First-principles data

PBE0-D3(BJ)//ωB97X-D3(BJ) gives the gas-phase ion-pair formation e⁻ + BH2(SiMe3) → BH(SiMe3)⁺ + H⁻ + e⁻ (remark: not checked against measurements) a thermochemical threshold energy at 0 K of 10.49 eV.

r2SCAN ΔSCF on r2SCAN+rVV10 geometries gives an N atom (in C6H14NSi; bonded to 2 C and Si) of reacted SiH3(NiPr2) (split into C6H14NSi (on O and Ru) and 3 × H (on Ru)) on O(2×2)/Ru(0001) surface with hcp-site O at 1/4 ML coverage (θ = 0.99 nm⁻²) (remark: not checked against measurements; other products may be lower) a core-level N 1s binding-energy shift (relative to N bonded to 2 C and Si in gaseous SiH3(NiPr2), after adding the adsorbate-free surface's work function) of -0.82 eV, an initial-state part of the N 1s shift (relative to N bonded to 2 C and Si in gaseous SiH3(NiPr2), after adding the adsorbate-free surface's work function) of 1.38 eV and a final-state (screening) part of the N 1s shift (relative to N bonded to 2 C and Si in gaseous SiH3(NiPr2), after adding the adsorbate-free surface's work function) of -2.20 eV.

r2SCAN predicts that an O atom (neighbours In at 2.03 Å (which has 4 O), Zn at 2.13 Å (4 O), Zn at 2.13 Å (4 O), In at 2.44 Å (6 O); 2.6 Å from the defect) at an O vacancy holding one H (charge +1; as H on metal; the missing O was bonded to 3 In and 1 Zn; nearest metals Zn at 1.9 Å, In at 2.2 Å, In at 2.3 Å, In at 2.7 Å and Zn at 3.6 Å) in amorphous In-Ga-Zn oxide (In:Ga:Zn = 1:1:2) (remark: not checked against measurements; a learned potential made the glass; includes a lasting rearrangement of the glass; without the cell's charged background, about 0.2 eV higher per unit of positive charge; with the core hole its sign may differ) has an initial-state O 1s binding-energy shift (relative to its element's mean in the defect-free film) of 0.69 eV and an initial-state O 1s binding-energy shift (relative to the same atom without the defect) of 0.45 eV.

r2SCAN+rVV10 predicts that tetraisopropoxohafnium adsorbed on amorphous SiO2 with a methylated surface, used as a model of SiOCH, having 2.8 Si-CH3 and 1.4 OH per square nanometer (1.45 nm² periodic slab model) (remark: one patch of a glass that a learned potential made; the slab may have a lower form) has a change in the cell's dipole moment on adsorption (positive if its positive end points outward) of 0.35 e Å, a zero-point correction to the adsorption energy of 0.12 eV and a harmonic entropy of adsorption (250 °C, 1 bar) of -271 J/(mol K).